Calculated properties

PBEsol on r2SCAN+rVV10 geometries run on rutile TiO2, (001) film at +0.5% biaxial strain, space group I212121, the ideal rutile cell's axes a ≤ b (remark: not checked against measurements; its symmetry isn't settled) finished: avg. Ti Born effective charge (BEC, aa component) = 6.21 e, mean Born charge of titanium in the b direction = 6.21 e, mean cc component of the Born effective charge tensor of Ti = 7.67 e, avg. O Born effective charge (BEC, aa component) = -3.10 e, mean Born charge of oxygen in the b direction = -3.10 e, mean cc component of the Born effective charge tensor of O = -3.84 e